LDA gives Fe on the Mo site in orthorhombic ReMoNb$_{2}$Se$_{8}$ (Pmm2) (1 of 4 replaced) a near-Fermi-level density of states (DOS, window half-width ≈ 0.4 eV) of 0.543 states/eV per atom, an electron spin polarization in an energy window around E$_{F}$ of -3.14 %, a total spin magnetic moment of the cell of 1.809 μ_B and a highest spin moment of any atom of 1.698 μ_B.
r2SCAN predicts that a neutral Bi vacancy (10-fold site) in Sr2Bi3 (Pnna) (40-atom cell) has a near-Fermi-level density of states (DOS, window half-width ≈ 0.4 eV) of 0.327 states/eV per atom.
r²SCAN+D3(BJ) gives Cl on the S site (site 1 of 4) in monoclinic SnW$_{3}$S$_{4}$Se$_{4}$ (Pm) (1 of 8 replaced) a near-Fermi-level density of states (DOS, window half-width ≈ 0.4 eV) of 0.240 states/eV per atom.
r²SCAN-L predicts that hexagonal Rh$_{6}$YSi$_{4}$ (P-6m2) has a near-Fermi-level density of states (DOS, window half-width ≈ 0.4 eV) of 0.377 states/eV per atom.
HSE06 gives a neutral Sc vacancy (14-fold site) in Sc4ZrO (P-1) (36-atom cell) a near-Fermi-level density of states (DOS, window half-width ≈ 0.4 eV) of 0.753 states/eV per atom.
HSE06 predicts that a neutral La vacancy (next to 3 Pd and 4 Zn) in La2PdZn (P21/m) (32-atom cell) has a near-Fermi-level density of states (DOS, window half-width ≈ 0.4 eV) of 0.749 states/eV per atom.
r2SCAN predicts that hexagonal PdSrSb (P6$_{3}$/mmc) has a near-Fermi-level density of states (DOS, window half-width ≈ 0.4 eV) of 0.568 states/eV per atom.
LDA gives orthorhombic AgF$_{2}$ (Immm) a near-Fermi-level density of states (DOS, window half-width ≈ 0.4 eV) of 0.696 states/eV per atom.